DFT results

With r²SCAN, we obtain for a Zn atom (bonded to 4 O; to 3 O without the defect; 3.89 Å from the defect) at interstitial H (charge -1; as H on metal; nearest metals Ga at 1.6 Å, Ga at 2.0 Å, In at 2.6 Å, Zn at 3.5 Å and Zn at 3.5 Å) in a-InGaZnO4 cooled at a rate of 270 × 10¹² K/s (remark: such values missed their lab check; a learned potential made the glass; usually not the lowest form at this charge; the sign means little, as η is near 1) a C_Q (e²qQ/h) of ⁶⁷Zn of 29.5 MHz and a ηQ of 0.92.